Calculated properties

r²SCAN run on InGaZnO4 with an amorphous structure, O atom (bonded to 1 In, 1 Ga and 1 Zn; 3.05 Å from the defect) at interstitial H (charge +1; as a hydroxyl; nearest metals Ga at 2.3 Å, Zn at 2.4 Å, Zn at 2.6 Å, In at 2.8 Å and In at 2.8 Å) (remark: not checked against measurements; a learned potential made the glass; includes a lasting rearrangement of the glass; without the cell's charged background, about 0.2 eV higher per unit of positive charge; with the core hole its sign may differ) finished: O 1s XPS binding energy shift (initial-state approximation) referenced to the mean of all O sites in the defect-free film = -0.31 eV, O 1s binding energy shift without final-state effects, relative to the same atom in the absence of the defect = -0.06 eV